DFT results

formula, symmetry, method, lowest ω_opt(Γ) (< 0 if imaginary) [1/cm]
SrZnO2, Pnma, PET-MAD-S 1.6+D3(BJ) (machine-learned potential), 40.24
Co2Pt8ZnCd, I4/mmm, MACE-MPA-0 (machine-learned potential), 54.16